Computed values

Crystal; Symmetry; System; Method; Result
Mg3PtAu2; P4/mmm; -; PBEsol; formation enthalpy -0.67 eV/atom
Ge13C3; R3m; -; PBEsol; volume 18.5 Å^3/atom
Al6AsSb5; Pmm2; -; PET-OMat-S (machine-learned potential); bulk modulus K 51 GPa
Al7Ni2Nb2Ta; Cm; -1.5% strain applied along the [010] axis; HSE06; theoretical bandgap energy 0.00 eV